W9Ge6Si10Sb2 (C2/m) (far pair) was studied in PBE, where its minimum Sb–Sb separation equals 4.254 angstrom.